Computed values

formula & space group & system & functional & vacuum work function [eV] \\
\hline
Y₃Te₂Se(100) surface & I4/mmm & 8.4 Å film & PBEsol & 3.2 \\